DFT results

[transition-state theory on r2SCAN+rVV10] clean (110) facet of Mo, reaction [C4H9S]* + GaCl3 → Cl* + [C4H9S]GaCl2* at a full inhibitor layer of butanethiol (bound by BuSH → C4H9S* + ½ H2; 5.9 per nm²), lateral cell area 1.54 nm², under 10 Pa of gas (remark: not checked against measurements; from a constrained structure, not a true saddle; the top may be a constrained point on the way into the layer; with estimated vibrations): Arrhenius activation energy at 250 °C, relative to the adsorbed state = 1.74 eV, log10(ν / s⁻¹) of the reaction out of the adsorbed state at 250 °C = 12.1, log10 of the forward rate constant from the adsorbed state (s⁻¹) at 250 °C = -4.7, log10 of the backward rate constant (s⁻¹) at 250 °C = -10.3, decadic logarithm of the reaction probability per incident molecule at 250 °C = -17.7